{"formula": "monoclinic HfO2(-111) fluorinated to 18.3 F atoms/nm²", "case": "Si atom (bonded to 4 O) of intact adsorbed Si(OEt)4, surface coverage 0.76 nm⁻²", "xc": "r²SCAN ΔSCF on r²SCAN+rVV10 geometries", "remark": "not checked against measurements; the surface is metastable, as it has a lower form; a bond of the surface opens", "core-level Si 2p3/2 binding-energy shift (relative to Si bonded to 4 O in gaseous Si(OEt)4) [eV]": 2.21, "initial-state part of the Si 2p3/2 shift (relative to Si bonded to 4 O in gaseous Si(OEt)4) [eV]": 3.02, "final-state (screening) part of the Si 2p3/2 shift (relative to Si bonded to 4 O in gaseous Si(OEt)4) [eV]": -0.81}